Simulation summary

- Zr9C6As4 [P-3m1]: r2SCAN meta-GGA ωp,min over all directions 1.44 eV, max. eigenvalue of the ωp tensor 3.98 eV, plasma energy along the a direction 3.98 eV, b-axis plasma energy ħω_p 3.98 eV, ωp,c 1.44 eV, rms electron velocity at the Fermi level 4.22 10⁵ m/s
- Ta5Nb3C4 [P3m1]: r2SCAN meta-GGA ωp,min over all directions 3.26 eV, max. eigenvalue of the ωp tensor 3.68 eV, plasma energy along the a direction 3.26 eV, b-axis plasma energy ħω_p 3.26 eV, ωp,c 3.68 eV, rms electron velocity at the Fermi level 5.27 10⁵ m/s
- TaW4 [I4/m, no. 87]: r2SCAN meta-GGA ωp,min over all directions 6.55 eV, max. eigenvalue of the ωp tensor 6.66 eV, plasma energy along the a direction 6.55 eV, b-axis plasma energy ħω_p 6.55 eV, ωp,c 6.66 eV, rms electron velocity at the Fermi level 8.71 10⁵ m/s
- ScZrN2 [R-3m, no. 166]: r2SCAN meta-GGA ωp,min over all directions 6.30 eV, max. eigenvalue of the ωp tensor 6.53 eV, plasma energy along the a direction 6.53 eV, b-axis plasma energy ħω_p 6.53 eV, ωp,c 6.30 eV, rms electron velocity at the Fermi level 8.79 10⁵ m/s
- Y2Cu2O2(OH)SeS [R-3m, no. 166]: r²SCAN+D4 ωp,min over all directions 0.01 eV, max. eigenvalue of the ωp tensor 2.59 eV, plasma energy along the a direction 2.59 eV, b-axis plasma energy ħω_p 2.59 eV, ωp,c 0.01 eV, rms electron velocity at the Fermi level 3.17 10⁵ m/s